Computed values

When intermetallic IrCu (#65) (cell parameters taken from CoCu) is calculated with GGA-PBEsol, the density of states within about 0.2 eV of the Fermi level is 0.860 states/eV per atom and the mean Fermi velocity is 4.491 10⁵ m/s.